[MS2] BeCu2SnS4 [#5]: directionally averaged hole effective mass (harmonic mean) = 0.575 mₑ
[PBEsol] Na4Li4HfSnO8 [#2] (remark: doubtful): directionally averaged hole effective mass (harmonic mean) = 1.440 mₑ
[r2SCAN] Cd2Zn3S2Se3 [#160]: directionally averaged hole effective mass (harmonic mean) = 0.408 mₑ
[PBEsol] SrCu2SiS4 [#121] (remark: doubtful): directionally averaged hole effective mass (harmonic mean) = 0.693 mₑ
[PBEsol] CaBiS2Br [#12]: directionally averaged hole effective mass (harmonic mean) = 2.325 mₑ, G_Hill = 18.61 GPa, Young's modulus (Voigt–Reuss–Hill average) = 47.34 GPa, Voigt-Reuss-Hill Poisson ratio ν_VRH = 0.272, v_L (polycrystal) = 3.470 km/s
[mBJ] BaPb2Nb2O8 [#160]: directionally averaged hole effective mass (harmonic mean) = 1.465 mₑ
[GAM] Sr4Li3AgTe4F4 [#121] (remark: doubtful): directionally averaged hole effective mass (harmonic mean) = 0.580 mₑ
[r²SCAN+rVV10] SnAt2 [#12]: directionally averaged hole effective mass (harmonic mean) = 0.469 mₑ, G_Hill = 7.53 GPa, Young's modulus (Voigt–Reuss–Hill average) = 19.53 GPa, Voigt-Reuss-Hill Poisson ratio ν_VRH = 0.296
[LDA] Pb2HgS3 [#12] (remark: doubtful): directionally averaged hole effective mass (harmonic mean) = 0.392 mₑ
[HSE06] BeMg2TeSeS [#8] (remark: doubtful): directionally averaged hole effective mass (harmonic mean) = 0.550 mₑ
[r2SCAN] YTaO4 [#141] (remark: doubtful): directionally averaged hole effective mass (harmonic mean) = 4.996 mₑ
[GLLB-SC] Ba6SbAsCl2Br4 [I4/mmm]: directionally averaged hole effective mass (harmonic mean) = 0.399 mₑ
[r²SCAN+D3(BJ)] Li2HfBr6 [#162]: directionally averaged hole effective mass (harmonic mean) = 1.038 mₑ
[optB86b-vdW] CsVN2 [#227] (remark: doubtful): directionally averaged hole effective mass (harmonic mean) = 0.257 mₑ
[optB88-vdW] SrZn2Sb2O8 [#147] (remark: doubtful): directionally averaged hole effective mass (harmonic mean) = 5.672 mₑ
[HSE06] Mg3ZnGa2P2N8 [P1]: directionally averaged hole effective mass (harmonic mean) = 1.291 mₑ, G_Hill = 97.15 GPa, Young's modulus (Voigt–Reuss–Hill average) = 246.9 GPa, ΔE_mix vs. Pmn21 Mg2GaPN4 and Pmn21 Zn2GaPN4 = -2.107 meV atom⁻¹, Voigt-Reuss-Hill Poisson ratio ν_VRH = 0.271, v_L (polycrystal) = 8.460 km/s